| crystal | symmetry | theory | remark | hole mass (harmonic mean over directions) [m_e] |
|---|---|---|---|---|
| Al2SSe2 | Cc | GGA-PBEsol | doubtful | 0.745 |
| MgMn2Sn2O5 | Cm | HISS | not the ground state; doubtful | 1.847 |